ordered Cd0.8Hg0.2Se0.2Te0.8 [Cm], (010) surface plane, 4.5 Å thick film; HSE06; calculated energy gap: 2.6 eV
Ti3TaW4 [Cmm2], (100) surface plane, 4.7 Å thick film; HSE06; calculated energy gap: 0.0 eV
PtNiZn3 [C2/c], (110) surface plane, 8.2 Å thick film; LDA; calculated energy gap: 0.0 eV
ZrSi3S8 [P-3m1]; r2SCAN+D3(BJ); calculated energy gap: 0.5 eV